DFT results

[PBEsol] P-decorated Σ7 (213̄0)[0001] STGB of HCP Ru, 1.64 solute atoms per nm² (remark: the same calculation in r2SCAN missed its lab check): most negative segregation energy among the sites, from the most stable site in bulk Ru (negative = attractive) = -2.19 eV